Crystal  Space group  Functional  Volume [Å3/atom]
N₃NbTh  Pnma, #62  PBE  13